First-principles data

formula & symmetry & system & functional & work function φ [eV] \\
\hline
orthorhombic dihafnium nitride (Hf₂N) & No. 58 & (001) face, 6.4 Å film & optB88-vdW & 3.54 \\
MnTe2 & P-3m1 & sheet, 2 layers & HSE & 5.06 \\